Computed values

We ran r2SCAN+U on orthorhombic IrCuAgO4 (space group Imma) and found that its magnetic moment is 0.14 μB/atom.
When monoclinic Y6As5P (space group C2/m) is calculated with DFT (r2SCAN), the mean Bader charge (Y) is 1.84 e, the mean Bader charge (As) is -1.82 e and the mean Bader charge (P) is -1.90 e.
When orthorhombic Sn2MnSbS5 (space group Cmc21) is calculated with r2SCAN+rVV10, the states at the Fermi level per eV per atom of its element (Mn 3d) is 0.22, the states at the Fermi level per eV per atom of its element (Sn 5s) is 0.056, the states at the Fermi level per eV per atom of its element (Sn 5p) is 0.032, the states at the Fermi level per eV per atom of its element (Sb 5s) is 0.040, the states at the Fermi level per eV per atom of its element (Sb 5p) is 0.024 and the states at the Fermi level per eV per atom of its element (S 3p) is 0.13.
When AlB2-type magnesium diboride (space group P6/mmm) is calculated with DFT (r2SCAN), the electrons per atom (filled shells, B 2p) is 2.9 and the band centre from the Fermi level (filled shells, B 2p) is -3.87 eV.